## tetragonal polymorph of HfO2 (P42/nmc) with 6.25% of its cation sites taken by In and 6.25% by Nb, 0 GPa, Hf28In2Nb2O64 quasirandom supercell, single configuration
r2SCAN+rVV10 results
remark: the tetragonal cell is distorted, and is tetragonal only on average
ECN of In: 5.8
d_mean(In), bond length: 2.160 Å
ECN of Hf: 6.6
d_mean(Hf), bond length: 2.133 Å
ECN of Nb: 4.8
d_mean(Nb), bond length: 1.949 Å

## rutile TiO2 supercell (8 formula units) containing 1 interstitial Li plus 1 In substituting for Ti, stress-free P1 structure, lowest-energy arrangement identified
r2SCAN+rVV10 results
remark: not checked against measurements
ECoN(In): 6
maximum indium offset with respect to its site in the ideal structure: 0.01 Å
maximum oxygen offset with respect to its site in the ideal structure: 0.27 Å
average bond length at the Li sites: 1.935 Å
shortest bond distance involving lithium: 1.825 Å
ECoN(Li): 5

## tetragonal (P42/nmc) phase of HfO2 doped with In on 12.5% of cation sites, with 3.12% of the O sites vacant for charge compensation, 0 GPa, Hf28In4O62 quasirandom supercell, single configuration
r2SCAN+rVV10 results
remark: the tetragonal cell is distorted, and is tetragonal only on average
ECN of In: 6.3
d_mean(In), bond length: 2.195 Å
ECN of Hf: 6.7
d_mean(Hf), bond length: 2.136 Å
ECN of O: 3.5
d_mean(O), bond length: 2.143 Å

## SrTiO3 perovskite (2 In_Ti + 1 O vacancy per 4 f.u.), most stable ordering identified (Cm), optimized at zero stress
r2SCAN+rVV10 results
remark: not checked against measurements
ECoN(In): 5
maximum indium offset with respect to its site in the ideal structure: 0.25 Å
average bond length at the Ti sites: 1.883 Å
shortest bond distance involving titanium: 1.810 Å
ECoN(Ti): 4.6
maximum titanium offset with respect to its site in the ideal structure: 0.27 Å

## In-doped polar orthorhombic ZrO2 (Pca2₁) with In on 6.25% of cation sites and charge-compensating vacancies on 1.56% of O sites, (001) growth plane, +2% biaxial strain, disorder represented by a single quasi-random Zr30In2O63 supercell
r2SCAN+rVV10 results
ECN of In: 6.1
d_mean(In), bond length: 2.203 Å
ECN of Zr: 6.5
d_mean(Zr), bond length: 2.154 Å
ECN of O: 3.3
d_mean(O), bond length: 2.156 Å

## Pca2₁ ZrO2 with In on 6.25% and Nb on 6.25% of the cation sites, 0 GPa, Zr28In2Nb2O64 quasirandom supercell, single configuration
r2SCAN+rVV10 results
ECN of In: 6.5
d_mean(In), bond length: 2.195 Å
ECN of Zr: 6.7
d_mean(Zr), bond length: 2.145 Å
ECN of Nb: 6.4
d_mean(Nb), bond length: 2.042 Å

## In-doped polar orthorhombic Hf0.5Zr0.5O2 (Pca2₁) with In on 12.5% of cation sites and charge-compensating vacancies on 3.12% of O sites, 0 GPa, Hf14Zr14In4O62 quasirandom supercell, single configuration
r2SCAN+rVV10 results
ECN of In: 6.1
d_mean(In), bond length: 2.182 Å
ECN of Hf: 6.6
d_mean(Hf), bond length: 2.128 Å
ECN of Zr: 6.5
d_mean(Zr), bond length: 2.139 Å

## ZrO2 in the orthorhombic Pbcn structure with 12.5% In and 12.5% Ta substitution on the cation sublattice, 0 GPa, Zr24In4Ta4O64 quasirandom supercell, single configuration
r2SCAN+rVV10 results
ECN of In: 5.8
d_mean(In), bond length: 2.152 Å
ECN of Zr: 5.7
d_mean(Zr), bond length: 2.093 Å
ECN of Ta: 5.6
d_mean(Ta), bond length: 1.980 Å

## tetragonal polymorph of HfO2 (P42/nmc) with 3.12% of its cation sites taken by In and 3.12% by Nb, 0 GPa, Hf30InNbO64 quasirandom supercell, single configuration
r2SCAN+rVV10 results
ECN of In: 6.0
d_mean(In), bond length: 2.175 Å
ECN of Hf: 6.6
d_mean(Hf), bond length: 2.136 Å
ECN of Nb: 4.3
d_mean(Nb), bond length: 1.922 Å

## non-polar orthorhombic (Pbcn) Hf0.5Zr0.5O2 with In on 3.12% of the cation sites and Ta on 3.12% of the cation sites, stress-free, one quasi-random Hf15Zr15InTaO64 cell
r2SCAN+rVV10 results
ECN of In: 5.9
d_mean(In), bond length: 2.152 Å
ECN of Hf: 5.8
d_mean(Hf), bond length: 2.080 Å
ECN of Zr: 5.8
d_mean(Zr), bond length: 2.096 Å

## antipolar orthorhombic (Pbca) ZrO2 with In on 3.12% of the cation sites and Nb on 3.12% of the cation sites, stress-free, one quasi-random Zr30InNbO64 cell
r2SCAN+rVV10 results
ECN of In: 6.8
d_mean(In), bond length: 2.209 Å
ECN of Zr: 6.8
d_mean(Zr), bond length: 2.149 Å
ECN of Nb: 6.6
d_mean(Nb), bond length: 2.050 Å

## tetragonal (P42/nmc) phase of ZrO2 doped with In on 6.25% of cation sites, with 1.56% of the O sites vacant for charge compensation, 0 GPa, Zr30In2O63 quasirandom supercell, single configuration
r2SCAN+rVV10 results
ECN of In: 6.2
d_mean(In), bond length: 2.201 Å
ECN of Zr: 6.7
d_mean(Zr), bond length: 2.156 Å
ECN of O: 3.4
d_mean(O), bond length: 2.158 Å

## polar orthorhombic (Pca21) Hf0.5Zr0.5O2 with In on 18.8% of the cation sites and compensating vacancies on 4.69% of the O sites, stress-free, one quasi-random Hf13Zr13In6O61 cell
r2SCAN+rVV10 results
remark: the polar phase is strongly distorted; a more distorted form of the stress-free polar phase is lower
ECN of In: 6.3
d_mean(In), bond length: 2.208 Å
ECN of Hf: 6.6
d_mean(Hf), bond length: 2.128 Å
ECN of Zr: 6.4
d_mean(Zr), bond length: 2.131 Å

## rutile TiO2 codoped with 1 In_Ti and 1 F_O per 8 f.u., most stable ordering identified (Cm), optimized at zero stress
r2SCAN+rVV10 results
remark: not checked against measurements
ECoN(In): 6
maximum indium offset with respect to its site in the ideal structure: 0.02 Å
maximum oxygen offset with respect to its site in the ideal structure: 0.20 Å
maximum fluorine offset with respect to its site in the ideal structure: 0.04 Å